DFT results

formula; space group; measured; theory; result
Sr3MgGa2; P4/mmm, No. 123; -; DFT-r2SCAN; V/N 32 Å^3/atom
SrMg2PtIn; I4mm, No. 107; -; DFT-r2SCAN; "spectral width of the indefinite-permittivity range 0.00 eV; average interband ε₂ between 800 and 2500 nm 31"
MnGa2O4; I-4; MnGa2O4 (spinel, Fd-3m): magnetic anisotropy constant -0.0041 MJ/m³ (antiferromagnetic state, derived from spin-reorientation field); r2SCAN + SOC; "magnetocrystalline anisotropy coefficient 0.049 MJ/m³; magnetocrystalline energy 0.029 meV per magnetic atom"
ZnVF6; C2/m, No. 12; -; r2SCAN+U; "electron effective mass in a direction tilted 17 degrees from the perpendicular to the ab plane 18 mₑ; electron effective mass me* along the b direction 24 mₑ"
ZrCrGe; P-62m, No. 189; -; DFT-r2SCAN; bulk elastic modulus 125 GPa
Pd6InGe; P4/mmm, No. 123; -; DFT-r2SCAN; "average Bader volume per Pd atom 15.8 Å³; average Bader volume per In atom 14.6 Å³; average Bader volume per Ge atom 13.5 Å³"
Li2PbNpCl8; P-1, No. 2; -; r2SCAN+U; "nearest-neighbour bond length d(Li–Cl) 2.34 angstrom; nearest-neighbour bond length d(Np–Cl) 2.58 angstrom; nearest-neighbour bond length d(Pb–Cl) 2.83 angstrom"
ordered CsLiPSe3; C2/m, No. 12; -; r2SCAN+rVV10; formation enthalpy -0.9 eV atom⁻¹
SrBi2Ta2O9; Aea2; -; DFT-r2SCAN; energy offset between the first and second valence bands 0.00 eV
Pd8SbP2; C2/m, No. 12; -; DFT-r2SCAN; "R(450 nm) 44 %; R(550 nm) 53 %; R(633 nm) 60 %; R(650 nm) 60 %"
C6H9Cl3O3; P21, No. 4; -; r2SCAN + SOC; "SOC-induced valence-band spin splitting 9 meV; spin splitting of the conduction band 0.00 meV"
CaRuB; P-6m2, No. 187; -; DFT-r2SCAN; "CIELAB lightness L* 77; colour parameter a* -5; CIELAB b* 5; colour coordinate C* (CIELAB) 7"
Ba8Bi4O3; I4/mmm; -; r2SCAN+rVV10; "ħω_p (intraband, unscreened) 1.86 eV; minimum unscreened plasma energy over polarizations 0.77 eV; position of the lowest plasmon resonance 1.20 eV; width of the transparent region above the plasmon frequency 0.67 eV; solar absorptivity of the opaque material 72 %; visible light transmittance of a 10 nm film 65 %"
Y8Ge3BiTe4; R-3m; -; r2SCAN+rVV10; "ratio of absorption cross-section to particle volume for a small sphere suspended in water at wavelengths of 400 to 700 nm 14 μm²/μm³; ratio of absorption cross-section to particle volume for a small sphere suspended in water at wavelengths of 700 to 1350 nm 3.7 μm²/μm³"
Sr2Pd4Sn3As; P-4m2, No. 115; -; DFT-r2SCAN; density of states at the Fermi energy including spin-orbit interaction 0.44 per eV per atom
RuIr2Ga4; I4/mmm, No. 139; -; DFT-r2SCAN; resistivity–mean free path product along the worst axis 20.0 ×10⁻¹⁶ Ω m²
K2SrCdBi2; Pmc21, No. 26; -; r2SCAN+rVV10; "energy above the convex hull 0.0 meV atom⁻¹; atomization energy per atom 2.39 eV atom⁻¹; D_calc 5.52 g/cm3; SOC-corrected formation energy -0.675 eV atom⁻¹"
Sr2Ir3Ge; R-3m, No. 166; -; DFT-r2SCAN; V/N 19 Å^3/atom
La4Pt3; R-3c, No. 167; -; DFT-r2SCAN; "CIELAB lightness L* 80; colour parameter a* -5; CIELAB b* 37; colour coordinate C* (CIELAB) 38"
NbVPd2; P4/mmm, No. 123; -; DFT-r2SCAN; "logarithmic volume derivative of the magnetic moment 3.04; bulk modulus under hydrostatic loading 176 GPa"
Mg3TeO6; R3, No. 146; -; DFT-r2SCAN; energy offset between the first and second valence bands 0.00 eV
La4Ir2In5; P2/m, No. 10; -; DFT-r2SCAN; "ratio of absorption cross-section to particle volume for a small sphere suspended in water at wavelengths of 400 to 700 nm 20 μm²/μm³; ratio of absorption cross-section to particle volume for a small sphere suspended in water at wavelengths of 700 to 1350 nm 5.4 μm²/μm³"
Cs3Y3ZrS8; R-3m, No. 166; -; r2SCAN+rVV10; average electron effective mass 0.66 mₑ
HfTe; P4/nmm; -; r2SCAN+rVV10; bulk elastic modulus 54 GPa